Computed values

## C16H24N6O10 (P-1)
r2SCAN+rVV10 shifted to the HSE06 gap results
static refractive index n(0): 1.82
high-frequency dielectric constant ε_∞: 3.31
refractive index n (λ = 589 nm): 2.10
optical birefringence (λ → ∞): 0.431
optical birefringence at 589 nm: 0.974
threshold energy for direct absorption of 1 per micrometer: 2.16 eV